DFT results

1. Au1 La2 Mn3 Si4 [P-4m2]: LDA degree of spin polarisation around E<sub>F</sub> -18.34 %, largest single-site spin moment (m<sub>max</sub>) 2.412 Bohr magnetons
2. WO3 [P4/nmm], +1.5% shear strain between [001] and [110]: GLLB-SC (remark: doubtful) electron effective mass m* 0.37 m_0 [experiment: unstrained WO3 (P21/c): electron mass 0.9 m_e (298 K, approximate value)]
3. ZrSi5C6 [P3m1]: LDA electron effective mass m* 0.83 m_0
4. K2HfF6 [C2/c]: GGA-PBEsol cell volume per atom 14 Å³/atom
5. Ca2 Nb1 O6 Sc1 [Pmm2]: MACE-MPA-0 (machine-learned potential) polycrystalline shear modulus in the Voigt-Reuss-Hill approximation 35.39 GPa, E<sub>VRH</sub> 93.01 GPa
6. Cu4 Ni1 [R-3m], +2.4% shear strain between [1-100] and [0001]: EAM (force field) energy relative to the unstrained structure 0.973 meV per atom, τ<sub>shear</sub> 1.091 GPa
7. Co1 Mn1 Sn4 [I422], +0.75% biaxial strain in the (110) plane: GGA-PBE (remark: doubtful) cell volume per atom 20 Å³/atom
8. As1 Mn1 Ru1 [P-62m], +3% biaxial strain in the (0001) plane, other dimensions held: GGA-PBEsol average nearest-neighbor distance 2.542 Å, minimum distance from Ru to its nearest neighbors 2.472 Å, maximum distance from Ru to its first-shell neighbors 2.503 Å
9. B6 Co21 Ni2 [Fm-3m]: GGA-PBE density of states N(E) averaged over approximately E<sub>F</sub> ± 0.4 eV 1.177 states/eV per atom, degree of spin polarisation around E<sub>F</sub> -59.65 %, largest single-site spin moment (m<sub>max</sub>) 1.618 Bohr magnetons
10. Bi2 Ga1 Tl1 [P4/mmm]: SevenNet-0 (machine-learned potential) compression modulus 35 GPa
11. As2 Ga3 P1 [P3m1]: optB86b-vdW calculated E<sub>gap</sub> 0.5 eV
12. ordered Hf<sub>0.5</sub>Ti<sub>0.5</sub>O<sub>2</sub> [Pmmm], -1.5% uniaxial strain along [010]: GGA-PBE cell volume per atom 12 Å³/atom
13. RuAl2 [Fddd]: GGA-PBEsol compression modulus 180 GPa
14. FeNi3B4 [Cm], +2.25% shear strain between [010] and [001]: GGA-PBE density of states N(E) averaged over approximately E<sub>F</sub> ± 0.2 eV 0.371 states/eV per atom, degree of spin polarisation around E<sub>F</sub> 13.62 %, largest single-site spin moment (m<sub>max</sub>) 0.718 Bohr magnetons
15. Ca1 Cu2 Pb1 Se4 [P4/mmm]: GGA-PBE compression modulus 46 GPa
16. Ga4Al2PAs5 [Cm], +3% biaxial strain in the (100) plane: PW91 energy relative to the unstrained structure 18.69 meV per atom, half-trace of the in-plane stress tensor (compression negative) 4.077 GPa